DFT results

a near-interface O vacancy complexed with 2 H atoms at a-Al2O3/β-Ga2O3(-201) (3.3 Å into the β-Ga2O3 from interface 1) was studied in TASK (remark: one site in one model; one charge is only metastable; includes a wider rearrangement of the stack; its depth differs with its charge; the same calculation in HSE06 missed its lab check), where its transition level above valence band of β-Ga2O3 (+2/+1) equals 4.86 eV. Within DFT-r2SCAN, Sn on Ga's site with added H near the interface of amorphous SiO2 on β-Ga2O3(-201) (2.6 Å into the β-Ga2O3 from interface 1) (remark: one site in one model; a metastable level in HSE06; its depth differs with its charge; the same calculation in HSE06 missed its lab check) is found to have a transition level above valence band of β-Ga2O3 (+2/+1) of 2.83 eV.